DFT results

* Ag2CdGeTe4 [I-4]: r2SCAN, intrinsic part, bands filled at 300 K spin Hall conductivity σSH from the r2SCAN meta-GGA 1 ħ/e S/cm, r2SCAN spin Hall conductivity with spin polarization parallel to the spin current 1 ħ/e S/cm